{"formula": "ullmannite-type IrSbS", "xc": "r2SCAN+rVV10", "shear modulus [GPa]": 99, "Young's modulus [GPa]": 246}
{"formula": "MgBe4N3", "sg": "No. 164", "case": "NSP calculation", "xc": "r2SCAN", "volume [Å³ per atom]": 8}
{"formula": "Ni(NO3)2", "sg": "P21/c", "lab value": "Ni(NO3)2 (phase not stated): formation enthalpy = -99.2 kcal/mol, or -0.478 eV/atom (298 K)", "xc": "r2SCAN+U+rVV10", "formation energy [eV per atom]": -0.6}
{"formula": "(111)-oriented Hf2NbSi2 surface", "sg": "No. 127", "xc": "r2SCAN", "surface energy [J/m²]": 2.4}
{"formula": "(01-12)-oriented RbZr2S3 surface", "sg": "No. 164", "xc": "r2SCAN", "work function [eV]": 2.5}
{"formula": "W4CoIr3", "sg": "No. 25", "case": "neutral missing Co atom (v_{Co}), Co-rich chemical potentials", "xc": "r2SCAN", "formation energy [eV]": 2.5}
{"formula": "KTlLa4O4Te3", "sg": "No. 107", "xc": "r2SCAN", "net magnetic moment [μB per atom]": 0.0}
{"formula": "LuZnBe(PO4)F4", "sg": "No. 51", "xc": "r2SCAN", "density [g/cm³]": 5.38, "energy above competing phases [meV/atom]": 53, "cohesive energy [eV/atom]": 5.44}